amorphous InGaZnO4, O atom (bonded to 2 In, 1 Ga and 1 Zn; 2.81 Å from the defect) at interstitial H (charge +1; as a hydroxyl; nearest metals Ga at 2.5 Å, In at 2.7 Å, In at 2.8 Å, Ga at 3.1 Å and In at 3.1 Å) by r²SCAN (remark: not checked against measurements; a learned potential made the glass; without the cell's charged background, about 0.2 eV higher per unit of positive charge; with the core hole its sign may differ) → ΔE$_B$(O 1s, initial state) with respect to the pristine-film O average 0.01 eV, initial-state O 1s core-level shift (CLS) from the same atom's binding energy in the pristine structure 0.00 eV